| Compound | Case | Functional | Remark | Nuclear quadrupole coupling constant C_Q of ¹⁷O [MHz] |
|---|---|---|---|---|
| a-InGaZnO₄ (low density, 5.53 g/cc) | O atom (bonded to 3 In and 1 Zn at 2.04 to 2.55 Å), melt-quench model no. 8, without defects | LAK on r2SCAN geometries | such values missed their lab check; a learned potential made the glass | 2.46 |